r2SCAN+rVV10 gives tetragonal (P42/nmc) Hf0.5Zr0.5O2 with Mn on 9.38% of the cation sites and compensating vacancies on 4.69% of the O sites (stress-free, one quasi-random Zr15Hf14Mn3O61 cell) (remark: the tetragonal cell is distorted, and is tetragonal only on average) an effective coordination number (ECN) of Mn of 5.5, an average bond distance of Mn to its bonded neighbors of 2.202 angstrom, an effective coordination number (ECN) of Hf of 6.7, an average bond distance of Hf to its bonded neighbors of 2.130 angstrom, an effective coordination number (ECN) of Zr of 6.8 and an average bond distance of Zr to its bonded neighbors of 2.153 angstrom.

r2SCAN+rVV10 predicts that polar orthorhombic (Pca21) Hf0.5Zr0.5O2 with Mn on 6.25% of the cation sites and compensating vacancies on 3.12% of the O sites (stress-free, one quasi-random Hf15Zr15Mn2O62 cell) has an effective coordination number (ECN) of Mn of 5.4, an average bond distance of Mn to its bonded neighbors of 2.163 angstrom, an effective coordination number (ECN) of Hf of 6.6, an average bond distance of Hf to its bonded neighbors of 2.124 angstrom, an effective coordination number (ECN) of Zr of 6.6 and an average bond distance of Zr to its bonded neighbors of 2.139 angstrom.

r2SCAN+rVV10 gives vacancy-compensated Mn-doped ZrO<sub>2</sub> (monoclinic, P21/c) with 6.25% Mn on cation sites and 3.12% vacancies on O sites (no applied stress, one SQS realization with cell contents Zr<sub>30</sub>Mn<sub>2</sub>O<sub>62</sub>) an effective coordination number (ECN) of Mn of 5.6, an average bond distance of Mn to its bonded neighbors of 2.163 angstrom, an effective coordination number (ECN) of Zr of 6.6, an average bond distance of Zr to its bonded neighbors of 2.135 angstrom, an effective coordination number (ECN) of O of 3.4 and an average bond distance of O to its bonded neighbors of 2.138 angstrom.